DFT results

Ta$_{4}$IrC$_{2}$ [Cmcm, No. 63]
functional: rev-vdW-DF2
density of states within about 0.4 eV of the Fermi energy: 0.491 states/eV per atom

ScCu$_{9}$Al$_{2}$ [C2/m, No. 12], neutral O interstitial, calculated in a cell of 36 atoms
functional: r2SCAN
density of states within about 0.4 eV of the Fermi energy: 0.373 states/eV per atom